Calculated properties

ordered Mg0.25Zn0.75O (Cm, #8)
functional: HSE06
remark: or more
minimum vertical separation between the two lowest conduction bands near the CBM (HSE06): 3 eV

Mg2ZnO3 (P-3m1, #164)
functional: HSE06
remark: or more
minimum vertical separation between the two lowest conduction bands near the CBM (HSE06): 3 eV

α-bismuth tetratitanate, carriers: electrons
functional: HSE06
minimum vertical separation between the two lowest conduction bands near the CBM (HSE06): 0.00 eV
HSE06 minimum same-k energy spacing from the lowest conduction band to the next near the conduction band minimum (up to 5 eV): 0.00 eV

ZnIn2SnO6 (R3, #146)
functional: HSE06
remark: or more
minimum vertical separation between the two lowest conduction bands near the CBM (HSE06): 3 eV

CaHfN2 (R-3m, #166)
functional: HSE06
remark: or more
minimum vertical separation between the two lowest conduction bands near the CBM (HSE06): 3 eV

Cd4BeSe5 (I-4, #82), carriers: electrons
functional: HSE06
remark: or more
minimum vertical separation between the two lowest conduction bands near the CBM (HSE06): 3 eV

ordered Mg0.25Cd0.75O (P-43m, #215)
functional: HSE06
remark: or more
minimum vertical separation between the two lowest conduction bands near the CBM (HSE06): 3 eV

cubic perovskite strontium stannate
functional: HSE06
remark: or more
minimum vertical separation between the two lowest conduction bands near the CBM (HSE06): 3 eV

CdGeN2 (cadmium germanium nitride) (Pna2_1, #33)
functional: HSE06
remark: or more
minimum vertical separation between the two lowest conduction bands near the CBM (HSE06): 3 eV